Computed values

Within GGA-PBE, a Ni dopant on a Co site (Ni_Co) in C15 TaCo2 (1 out of 16) is found to have a lattice parameter a of 6.727 Å, an average distance from the dopant site to its 6 nearest neighbors of 2.385 Å and a per-atom volume change ΔV/V_0 of 0.090 %.
A Si dopant on an Al site (Si_Al) in orthorhombic Ga2AlAsSb2 in Imm2 (1 out of 5) was studied in GGA-PBEsol, where its lattice parameter a equals 4.255 Å, its b-axis lattice constant equals 12.68 Å, its cell length c equals 5.941 Å, its average distance from the dopant site to its 4 nearest neighbors equals 2.542 Å and its per-atom volume change ΔV/V_0 equals 0.214 %.
An ultrathin sheet of Hf3TaSSe7 was studied in GGA-PBE, where its lattice parameter a equals 6.376 Å, its b-axis lattice constant equals 7.354 Å, its mean nearest-neighbour (NN) spacing equals 2.601 Å, its height difference Δz between the highest and lowest atoms equals 3.240 Å and its mean nearest-neighbour (NN) distance of sulfur for a coordination number of 3 equals 2.542 Å.
Within GGA-PBE, rhombohedral ordered Ga0.5In0.5As0.5Sb0.5 in R3m is found to have a lattice parameter a of 4.386 Å, a cell length c of 21.68 Å, a crystal density of 5.260 g cm⁻³, a mean nearest-neighbour (NN) spacing of 2.655 Å and a shortest interatomic contact of 2.630 Å.